the reaction MoOCl4* + SiI3* → MoOCl3* + SiClI3* on Si-terminated hexagonal MoSi2(10-11) was studied in optB88-vdW//rev-vdW-DF2 (remark: the same calculation in rev-vdW-DF2 missed its lab check; the surface itself rearranges; an adsorbate has partly split; the path may rise further; only an estimate, as no saddle converged; further bonds break past the saddle), where its activation energy Ea (reference: reactants adsorbed separately) equals 1.67 eV.
the reaction CCH2CHCCCHCHC* + O* → CCHCHCCCHCHC* + OH* on Ir(100) was studied in rev-vdW-DF2 (remark: this method missed its lab check; a much lower path may exist), where its activation energy Ea (reference: reactants adsorbed separately) equals 1.36 eV.
Within r²SCAN+rVV10//rev-vdW-DF2, reaction of adsorbed hfac with adsorbed O to give CF3C(O)CC(CF3)O* and OH* on Rh(100) (hfac: hexafluoroacetylacetonate) (remark: the same calculation in rev-vdW-DF2 missed its lab check; the barrier may be too low, as DFT didn't follow the whole path) is found to have an activation energy Ea (reference: reactants adsorbed separately) of 1.28 eV.
the reaction TiCp2* + H* → Ti(Cp)* + CpH* on Si-terminated C49-TiSi2(021) (axes a < c < b) was studied in RPBE//rev-vdW-DF2 (remark: the surface itself rearranges; the saddle is only one stage's, and another may be higher; DFT didn't follow the whole path), where its activation energy Ea (reference: reactants adsorbed separately) equals 1.00 eV.
Within rev-vdW-DF2, the reaction Pt(MeCp)* + O* → Pt(cyclo[C(CH2)CHCHCHCH])* + OH* on Pt(111) (remark: this method missed its lab check; the barrier may be too low, as DFT didn't follow the whole path) is found to have an activation energy Ea (reference: reactants adsorbed separately) of 1.02 eV.
the reaction Mo(CH2CHCH2)Cp(CO)2* + O* → MoCp(CO)2* + CH2CH(CH2)O* on Mo(110) precovered with 9.1 O per nm² (1.75 nm² cell) was studied in RPBE//rev-vdW-DF2 (remark: the barrier may be too high, as the path starts above the reactants' lowest state; the layer rearranges into a higher form than its reference, and a lower one may exist; the barrier may be too low, as DFT didn't follow the whole path; DFT didn't follow the whole path), where its activation energy Ea (reference: reactants adsorbed separately) equals 2.19 eV.
the reaction Ru(cod)(CO)3* + O* → Ru(CO)3* + cyclo[CH(O)CH2CH2CHCHCH2CH2CH]* on Ru(0001) precovered with 7.5 O per nm² (1.59 nm² cell, cod: 1,5-cyclooctadiene) was studied in r²SCAN+rVV10//rev-vdW-DF2 (remark: the same calculation in rev-vdW-DF2 missed its lab check on clean surfaces' barriers; a ligand is bound by another atom than usual; the barrier may be far too high, as the path may not begin at the reactant's lowest pose; the path's real top is probably higher; only an estimate, as no saddle converged), where its activation energy Ea (reference: reactants adsorbed separately) equals 3.91 eV.
the reaction of adsorbed Ni(C2H5)Cl with adsorbed H to form adsorbed NiCl and adsorbed C2H6 on the Al-terminated (100) facet of NiAl was studied in rev-vdW-DF2 (remark: this method missed its lab check), where its activation energy Ea (reference: reactants adsorbed separately) equals 1.01 eV.
Within optB88-vdW//rev-vdW-DF2, Al(N(CH3)2)(ads) + H(ads) → Al(ads) + HN(CH3)2(ads) on Ni2Al3(10-11) (Al termination) (remark: the same calculation in rev-vdW-DF2 missed its lab check; the saddle is only one stage's, and another may be higher; DFT didn't follow the whole path) is found to have an activation energy Ea (reference: reactants adsorbed separately) of 1.67 eV.
the surface step HfNI2* + H* → HfNI* + HI* on the Hf/N-terminated (100) face of HfN was studied in optB88-vdW//rev-vdW-DF2 (remark: the same calculation in rev-vdW-DF2 missed its lab check; close to its periodic image, so may depend on the cell's size; freeing the products takes more than this barrier; the path's real top is probably higher; only an estimate, as no saddle converged; a reactant or product has no intact minimum), where its activation energy Ea (reference: reactants adsorbed separately) equals 3.18 eV.
the reaction Ru(CH3CH(CH2)CH3)F4* + H* → RuF4* + CH3CH(CH3)CH3* on Al/Ru-terminated RuAl(110) was studied in RPBE//rev-vdW-DF2 (remark: a much lower path may exist), where its activation energy Ea (reference: reactants adsorbed separately) equals 1.66 eV.
the reaction of adsorbed Ti(CH3)Cl3 with adsorbed H to form adsorbed TiCl3 and adsorbed CH4 on the Al-terminated (110) facet of Al3Ti was studied in RPBE//rev-vdW-DF2 (remark: the barrier may be far too high, as the path may not begin at the reactant's lowest pose), where its activation energy Ea (reference: reactants adsorbed separately) equals 0.74 eV.